Calculated properties

Formula  System  Functional  Remark  ¹⁷O quadrupole coupling C_Q (eQV_zz/h) [MHz]
amorphous InGaZnO4 cooled from the melt at 270 K/ps  O atom (bonded to 2 In and 1 Zn at 1.86 to 2.10 Å), defect-free, quenched sample 8  LAK on r2SCAN geometries  such values missed their lab check; a learned potential made the glass  3.54